DFT results

| formula | symmetry | case | method | remark | result |
|---|---|---|---|---|---|
| FeZn | P4/mmm | (110) surface, 8.9 Å film | PBEsol+DMFT | - | largest lasting moment of a d shell in the paramagnet 2.339 μB; largest instantaneous moment of a d shell 2.562 μB |
| MgCdZn2Se4(0 1 0) surface | Cm | 10.3 Å film | LDA | - | ionization potential 5.83 eV |
| MgCo6AsP3 | P-6m2 | iridium on the cobalt site (Ir_Co) (4-fold site), 1 in 18 | r²SCAN | doubtful: the reference from which the result counts may be unsound | substitution energy 0.19 eV |
| Cd2Hg2ZnTe5(1 0 0) surface | I-4m2 | 4.5 Å film | PBEsol | - | electron affinity 3.61 eV |
| Zr4CoIrPt2Cu4Al4 | I-42m | - | HISS | - | calculated band gap 0.00 eV |
| Ba2Bi | I4/mmm | - | PBEsol | - | density of states within about 0.2 eV of the Fermi level 0.677 states/eV per atom |
| GdFeSi | P4/nmm | neutral iron self-interstitial (Fe_i), 24-atom cell | PBEsol | - | largest shift of a host atom 0.261 Å |
| Sc4In2AlN7 | Cm | neutral scandium vacancy (V_Sc) (site 1 of 4), 42-atom cell | r²SCAN+rVV10 | doubtful: the moment doesn't fit the electron count, so bands are partly filled on this k-mesh | net spin moment of the cell 2.14 μB; largest spin moment on one atom 0.557 μB |